Simulation summary

[DFT-HSE06] AgCuCdSiSe4 (I-4), +2.4% uniaxial strain parallel to [110]: computed Eg = 1.3 eV
[PET-OMat-S (machine-learned potential)] MgCdGe2Bi3As (P1): formation enthalpy = 0.1 eV/atom
[HSEsol] intermetallic LaMgNi2Ga2 (P-3m1): D(E) averaged from about 0.2 eV below to about 0.2 eV above EF = 0.446 states/eV per atom, Voigt–Reuss–Hill shear modulus = 40.41 GPa, polycrystalline Young's modulus (Hill) = 105.6 GPa, elastic constant C11 = 174.3 GPa, elastic constant C12 = 65.83 GPa, elastic constant C13 = 49.94 GPa
[DFT (LDA)] CaScAu2Ga2 (P-3m1), at 8 GPa: computed Eg = 0.0 eV
[DFT (LDA)] tantalum germanide (Ta2Ge) (I4/mmm): D(E) averaged from about 0.2 eV below to about 0.2 eV above EF = 0.475 states/eV per atom, average band velocity magnitude at EF = 5.468 10⁵ m/s
[TASK] Cd6S3Se2Te (P3m1): computed direct gap Eg,dir = 1.224 eV
[DFT-HSE06] Hf2PdNi3Al2 (P-4m2): computed Eg = 0.0 eV
[DFT-PBEsol] Be4Se3O (P-43m): bulk elastic modulus = 98 GPa
[DFT-r2SCAN] intermetallic Nb2MoRu (Fm-3m): V/N = 16 Å3/atom
[DFT-PBEsol] InGa3SbAs3 (Pm): V/N = 25 Å3/atom
[optB88-vdW] strontium scandium niobium oxide (Sr2ScNbO6) (Fm-3m) (remark: doubtful): hole effective mass (harmonic mean over directions) = 1.280 m₀
[GW (G0W0@PBEsol)] Ni3Sb (Pm-3m): computed Eg = 0.0 eV